Computed values

Formula, Symmetry, System, Functional, Remark, Result
monoclinic hafnia, -, "Nb–Sr complex (Nb(Hf)–Sr(Hf)), charge -1, atom: O with 1 Nb at 1.87 Å, 1 Hf at 2.11 Å and 1 Sr at 2.47 Å, 1.9 Å from the defect", DFT-r2SCAN, -, Bader charge of O (ground state) -1.18 e; change in the Bader charge of O (from the perfect crystal) 0.11 e
α-cristobalite SiO2(101) with 4.9 single silanols per nm², -, "O atom (in C3H9O4Si; bonded to O and Si) of the adsorbed product of the step O-SiHMe(OEt)* + O3 → O-SiH(OEt)(OOOMe)* (earlier: SiHMe(OEt)2 binds at O-H and loses OEt as EtOH), coverage 0.61 per nm²", r²SCAN on r²SCAN+rVV10 geometries, the product may have lower forms, Bader charge of O (ground state) -0.84 e
hydroxylated (001) surface of monoclinic ZrO₂ with 7.5 bridging OH groups per nm², -, "O atom (in Cl2HHfO; bonded to H and Hf, and to Zr of the surface) of the adsorbed product of the step O-HfCl3* + H2O → O-HfCl2(OH)* + HCl (earlier: HfCl4 binds at O-H and loses Cl as HCl), coverage 0.93 per nm²", r²SCAN on r²SCAN+rVV10 geometries, the product may have lower forms, "Bader charge of O (ground state) -1.32 e; Bader charge of O (with the core hole, counting its charge) -0.80 e; adsorbate's gain of Bader electrons with the core hole (which overstates the charge transfer) 0.22"
HfZrO4, Pc, "C on O's site next to Mg on Hf's site, polar orthorhombic phase, Hf and Zr in alternate (001) planes, charge -2, on the O site with 2 Hf at 2.04 to 2.14 Å and 1 Zr at 2.17 Å, atom: O with 1 C at 1.53 Å, 1 Mg at 2.03 Å, 1 Zr at 2.10 Å and 1 Hf at 2.73 Å, 1.5 Å from the defect", DFT-r2SCAN, -, Bader charge of O (ground state) -1.22 e; change in the Bader charge of O (from the perfect crystal) 0.10 e
hydroxyl-covered hexagonal La₂O₃(0001) bearing 10.0 OH groups per square nanometer, -, "surface O atom (bonded to H and 2 La, and to Al of the adsorbate; donating an H bond to O; 0.1 Å above the adsorbate-free surface's top heavy atom) beside the adsorbed product of the step O-AlMe(OiPr)* + H2O → O-Al(OH)(OiPr)* + CH4 (earlier: AlMe2(OiPr) monomer binds at O-H and loses Me as CH4), coverage 0.83 per nm²", r²SCAN on r²SCAN+rVV10 geometries, "one of several forms of this termination; the surface is metastable, as it has a lower form; the product may have lower forms", Bader charge of O (ground state) -1.49 e